Compound; Symmetry; System; Method; Remark; Result
WMoO6; Amm2; -; DFT (LDA); doubtful: it includes the strain energy of another functional's geometry; formation enthalpy -2.32 eV per atom
Bi2S3; -; P-for-S substitution (3-fold site) in a sheet, 4.76% P-doped; hybrid DFT (HSE06); -; "calculated widest band gap in the vicinity of the Fermi level 1.173 eV; calculated energy gap between occupied and unoccupied states 0.321 eV; net magnetic moment of the simulation cell (spin only) 1 Bohr magnetons; maximum site-projected spin moment 0.146 Bohr magnetons"
C15 Ir2La; -; Hf-for-La substitution, 1 out of 8; PW91; -; near-Fermi-level density of states (DOS, window half-width ≈ 0.4 eV) 0.714 states/eV per atom
Al4AsP3; P-43m; -; PET-MAD-S 1.6+D3(BJ) (machine-learned potential); -; "Hill shear modulus 45.56 GPa; Hill-averaged Young's modulus 114.6 GPa; highest Γ-point phonon frequency of the simulation cell 429.7 cm^-1; enthalpy of mixing ΔH_mix from the F-43m end members AlAs and AlP 5.421 meV/atom; Poisson's ratio (Voigt–Reuss–Hill average) 0.257; Vickers hardness (empirical model) 6.879 GPa"
Al5N2P2As; R3m, no. 160; -; RPBE; -; calculated band gap 0.00 eV
Pt4GeSi3; Pm; -; DFT (PBE); -; formation enthalpy -0.61 eV per atom
Ni2CoSi6; I4/mmm, no. 139; -; SevenNet-l3i5 (machine-learned potential); -; mean atomic volume 13.1 Å³ per atom
AlMg; Pmma, no. 51; -; MEAM (force field); -; "highest Γ-point phonon frequency of the simulation cell 298.3 cm^-1; mixing energy relative to Mg and Al in the P63/mmc structure -17.34 meV/atom"